- Sn3GeCSi7 [Cm]: PET-OMat-S (machine-learned potential) Voigt–Reuss–Hill shear modulus 36.95 GPa, modulus of elasticity (Hill average) 94.63 GPa, highest phonon frequency at q = 0 for the cell used in the calculation 689.0 cm⁻¹, Poisson's ratio νH in the Hill approximation 0.280, HV (empirical estimate) 5.580 GPa, longitudinal sound velocity vl (polycrystalline) 5.429 km/s